rhombohedral Ga3Al2As5 (gallium aluminum arsenide) in No. 160, (11-20) facet, d_slab = 8.1 Å / vdW-DF-C09 / ionization potential: 5.11 eV
tetragonal TlGaSe2 (thallium gallium selenide) in No. 140, (100) facet, d_slab = 7.8 Å / LDA / ionization potential: 5.89 eV